First-principles data

| Crystal | Case | Functional | Remark | Result |
|---|---|---|---|---|
| P42/mnm SnO2 containing 8.6×10²⁰ F atoms/cm³ in place of 1.56% of the O atoms | periodically doped with neutral impurities, r2SCAN cell parameters from before doping, excluding SOC | HSE06 on r2SCAN geometries | this method missed its lab check | Fermi level position above the VBM 3.841 eV; increase in the optical absorption threshold energy 1.179 eV; electron optical mass 0.356 m_0; unscreened Drude plasma energy 1.83 eV |
| otherwise clean Ge(001)-2×1 | reaction GeH3* → GeH2* + H* (decomposition of an adsorbed fragment; the group's H moves to a surface Ge atom that is three or more bonds from its site, and its Ge atom bonds to a surface Ge atom that is two bonds from its site) at the two atoms of one dimer (Ge-GeH3 and Sn-H), 2.56 nm² cell | RPBE//r2SCAN+rVV10 | not checked against measurements | reaction energy into the product at the optimal site identified -0.15 eV |
| clean TiN(100) | (2,4-dimethylpentadienyl)(ethylcyclopentadienyl)ruthenium adsorbed on a full inhibitor layer of 3-hexyne (bound by hexyne → C6H9* + ½ H2; 2.8 per nm²), in-plane cell area 1.78 nm², pressure of the gas 10 Pa | transition-state theory on r2SCAN+rVV10 | not checked against measurements; with estimated vibrations | log10 of the equilibrium fractional coverage of the molecular (non-dissociated) precursor state at 250 °C, ignoring its reactions -7.6 |
| reaction 2 Co(Me-amd)2(g) + SiH2Cl2(g) → Co2Si(s) + 2 HMe-amd(g) + 2 CH3NCNCH3(g) + C2H4(g) + 2 HCl(g) | HMe-amd: N,N'-dimethylacetamidine, Me-amd: N,N'-dimethylacetamidinate | rev-vdW-DF2 | this method missed its lab check, putting depositions too far uphill | reaction energy (electronic) 0.85 eV; Gibbs reaction energy at 200 °C, all gases at 1 bar each -1.93 eV; Gibbs reaction energy at 300 °C, all gases at 1 bar each -2.47 eV; Gibbs reaction energy at 400 °C, all gases at 1 bar each -3.01 eV |
| gas-phase ion-pair formation e⁻ + GeCl4(NHMe2) → GeCl3(NHMe2)⁺ + Cl⁻ + e⁻ | - | ωB97M-V//ωB97X-D3(BJ) | not checked against measurements | thermochemical threshold at 0 K 5.79 eV |
| clean Mo(110) | reaction MoO2Cl2 → MoO2Cl* + Cl* at a full inhibitor layer of trichloro(propyl)silane (bound by Si(nPr)Cl3 → SiC3H7* + 3 Cl*; 2.0 per nm²), in-plane cell area 1.54 nm² | r2SCAN+rVV10 | not checked against measurements; the inhibitors move aside, over an unknown barrier; the top may be a constrained point on the way into the layer | ΔETS (vs. separated reactants) -0.51 eV |
| Mn in the Σ = 5 (210) symmetric tilt boundary of fcc Rh, tilt axis [001] | sitting substitutionally on Rh positions, solute excess counted as 3.1 solute atoms per nm² | PBEsol + Landauer transport | the same calculation in r2SCAN missed its lab check on pure metals' clean boundaries; what a magnetic solute adds depends strongly on the functional; may not be converged | specific resistance, ↑ spin channel only 0.772 fΩ m²; spin-resolved specific resistance (spin down) 0.898 fΩ m² |
| the gas-phase reaction MoCpH(CO)3 → MoH(CO)3 + Cp | - | a collision-limit estimate on ωB97M-V//PBE0-D3(BJ) | not checked against measurements | log10 of an upper bound on the high-pressure rate constant in s⁻¹ at 200 °C -33.7; log10 of an upper bound on the high-pressure rate constant in s⁻¹ at 300 °C -24.2; log10 of an upper bound on the high-pressure rate constant in s⁻¹ at 400 °C -17.5 |